Simulation summary

According to GFN1-xTB (tight binding), wurtzite SiC has a relative total energy (R3m phase taken as zero) of 21.93 meV atom⁻¹.